DFT results

Formula, Space group, Case, Method, Remark, Result
aqueous half-reaction [As(HPO4)(OH)4]⁻ + 2 e⁻ ⇌ [AsO(PO4)(OH)]³⁻ + 2 H2O, -, "ligand, in any protonation state: phosphate", r2SCAN-D4/SMD//B3LYP-D4 with 12 explicit outer waters, the method's mean absolute error on like measurements is 0.30 V, E⁰ vs. standard hydrogen electrode 0.11 V
AlN(0001) slab with three F adatoms per four first-layer Al atoms, -, "C atom (bonded to H and 2 C; one of 3 alike) of intact adsorbed pyridine, at a coverage of 1.00/nm²", r2SCAN ΔSCF on r2SCAN+rVV10 geometries, "its lab check passed, but had no case like this; the slab has an unscreened polarization field; the slab's own field lowers the top's lines by roughly 0.55 eV against the substrate's; a bond of the surface opens", BE(C 1s) relative to E_vac of the surface prior to adsorption (single-line experimental calibration) 290.77 eV
Hf(CH3O)* → Hf* + CH3O* on the Hf/N-terminated HfN(100) surface, -, -, rev-vdW-DF2, this method puts whole depositions too far uphill, Δ_rE for separately adsorbed species 0.83 eV
a-TiO2, -, "reaction Ti-O + HCl → Ti-Cl + H-O of one molecule with one Ti-O bond, one 2.08 Å bond screened for low saddle-point and product energies, nearest neighbours 5 O for the attacked Ti and 2 Ti for the leaving O, whose bond angle is 143°", r2SCAN+rVV10, a learned potential made the glass; other bonds change too; the molecule falls apart with no barrier; the attacked bond doesn't fully break, zero-point energy correction to the reaction energy (relative to the free gas and the empty glass) 0.14 eV
"bare silicon (001) wafer surface, 2×1 reconstructed", -, "reaction Ge2H6(g) → Ge2H5* + H* (dissociative adsorption) at the two atoms of one dimer (bare Ge and bare Ge), surface supercell of 2.36 nm²", transition-state theory on rev-vdW-DF2//r2SCAN+rVV10, r2SCAN+rVV10 missed its lab check on barriers; a barrierless path may exist, log10 of the rate constant in s⁻¹ from the adsorbed state at 800 °C 8.8; log10 of the rate constant in s⁻¹ from the adsorbed state at 1000 °C 9.2
amorphous In-Ga-Zn oxide (In:Ga:Zn = 3:2:1), -, "O atom (bonded to 1 In and 2 Ga at 1.89 to 2.18 Å), defect-free, quenched sample 6", DFT (r2SCAN), such values missed their lab check; a learned potential made the glass, ¹⁷O QCC (C_Q) 4.38 MHz; electric field gradient asymmetry parameter 0.38
a-In-Zn-O (cation ratio In:Zn = 5:1), -, "In atom (bonded to 6 O at 2.06 to 2.46 Å), melt-quench model no. 5, without defects", DFT (r2SCAN), "such values missed their lab check, which had only other elements; a learned potential made the glass", ¹¹⁵In quadrupolar coupling constant C_Q 170 MHz; electric field gradient asymmetry parameter 0.45
"initially bare GaAs(110), after adsorbing 8.9 Br per nm²", -, "reaction HBr(g) → Br(surface) + 1/2 H2(g), 1.35 nm² cell", RPBE//r2SCAN+rVV10, "r2SCAN+rVV10 missed its lab check on metals; a rebuilt layer, which a real surface needn't reach", mean energy change of the reaction on going from zero to this coverage -0.63 eV
"Si(100)-(2×1) slab fully Cl-capped at the dimers, one Cl per dimer atom", -, "etch step (*Si)SiCl3 + Br(g) → *Si• + SiBrCl3(g) (Br• breaking the last Si-Si back bond; once the site has reacted with 2 Cl2), cell area 1.18 nm²", r2SCAN+rVV10, not checked against measurements; includes the strain of a crowded layer; its electronic state is in doubt, product desorption energy 0.32 eV
IGZO, P2/m, "vacancy–Zn complex (V_Ga–Zn_Ga), cation-ordered structure, total magnetic moment 3 μB for q = +1 and 2 μB for q = 0, metastable configuration at q = +1", HISS, the same atoms are lower as another defect; this method missed its lab check, donor level (0/1+) above E_v 0.93 eV; donor level (0/1+) below E_c 3.11 eV
Pd2Si, P-62m, "Ir on Pd's site, the lowest of the inequivalent sites, rich limits set by the pure elements or spontaneous vacancies, ignoring other compounds", optB86b-vdW on r2SCAN geometries, not checked against measurements, "Ir impurity formation energy in the Pd-rich limit, referenced to bulk Ir 0.32 eV; Ir impurity formation energy in the Si-rich limit, referenced to bulk Ir -0.69 eV"
Si-H bond scission in Si(OSiH3)(SiH3)2-H by HF2⁻ with NH4⁺ in aqueous solution (model of silicon's native oxide), -, "reactants plus 3 explicit H2O, preformed etchant complex conc. 1 M, associative mechanism", ωB97M-V/C-PCM//B3LYP-D4, this method missed its lab check, "Gibbs free energy barrier at 25 °C (largest rise from the reactants or any preceding minimum) 71.2 kJ mol⁻¹; log₁₀(k_TST/s⁻¹) per bond (25 °C, [preassociated etchant] = 1 M) 0.3"
NaCl-type ZnO with 16.7% Na and 16.7% Y substitution on the cation sublattice, -, "fully relaxed Zn32Na8Y8O48 supercell, one special quasi-random structure", r2SCAN+rVV10, -, V per cation 21.61 Å³
a-In-Ga-O (cation ratio In:Ga = 2:1), -, "O atom (bonded to 1 In and 2 Ga; to 2 In and 2 Ga without the defect; 3.35 Å from the defect) at an O vacancy with one H 2.6 Å away (charge -1; as H on metal; the missing O was bonded to 3 In and 1 Ga; the metals nearest to the vacant site are In at 1.7 Å, Ga at 2.2 Å, In at 2.2 Å, Ga at 2.5 Å and Ga at 3.5 Å)", DFT (r2SCAN), "not checked against measurements; a learned potential made the glass; metals trap two of the electrons, and in HSE06 such forms are almost never as stable as charge +1; without the cell's charged background, about 0.2 eV higher per unit of positive charge; with the core hole its sign may differ", "initial-state ΔBE(O 1s) vs. the O mean in the defect-free film 0.03 eV; O 1s binding energy shift in the initial-state approximation, relative to the same atom without the defect -0.46 eV"
zinc-blende boron phosphide, -, Ba substituting for B (Ba_B), DD-RSH-CAM, a charge may not be stable; a further charge may be stable; this method missed its lab check, highest stable defect charge state 1 e
Zr in place of one Si atom 2.1 Å below the Sc-terminated ScSi(010) surface, -, "axes c < a < b, Zr relaxes off the site", rev-vdW-DF2, a host atom moved far off its site, Zr height above the topmost atoms of the clean surface -1.48 angstrom; deviation of the zirconium atom from the regular lattice position 0.88 angstrom; distance from the zirconium atom to its nearest silicon neighbor 2.71 angstrom; distance from the zirconium atom to its nearest scandium neighbor 2.80 angstrom; atoms-in-molecules (AIM) charge of zirconium -0.13 e; maximum host-atom displacement Δr_max 1.47 angstrom